Calculated properties

Na$_{10}$SrSn$_{12}$ (I$\bar{4}$3m, no. 217), potassium on the sodium site (KNa) (4-fold site), 1 out of 20 by HSE06 hybrid DFT -> calculated largest energy gap near the Fermi level 1.050 eV, calculated HOMO-LUMO gap 1.050 eV
K$_{2}$PdO$_{2}$ (Cmc2$_{1}$, no. 36), strontium on the potassium site (SrK) (18-fold site), 1 out of 12 by DFT (PBEsol) -> calculated largest energy gap near the Fermi level 1.072 eV, calculated HOMO-LUMO gap 0.000 eV
Ga$_{4}$NP$_{2}$As (Pm, no. 6), neutral arsenic-on-phosphorus antisite defect (AsP) (site 2 of 2), cell size N$_{atoms}$ = 32 by PBEsol0 (remark: doubtful) -> calculated largest energy gap near the Fermi level 0.241 eV, calculated HOMO-LUMO gap 0.241 eV
HgGa$_{4}$P$_{4}$Se (Cm, no. 8), tin on the phosphorus site (SnP) (site 1 of 4), 1 out of 12 by r2SCAN+D3(BJ)-ATM+SOC -> calculated largest energy gap near the Fermi level 0.735 eV, calculated HOMO-LUMO gap 0.000 eV